Simulation summary

At the r2SCAN level, Mg impurity in tetragonal IrO2 in P4_2/mnm, No. 136 (rich limits set by the pure elements or spontaneous vacancies, ignoring other compounds) (remark: this method missed its lab check; this route is in doubt) shows an equilibrium activation energy of diffusion by Ir vacancies, from its most stable site (Ir-rich) of 8.92 eV and an equilibrium activation energy of diffusion by Ir vacancies, from its most stable site (O-rich) of 6.07 eV.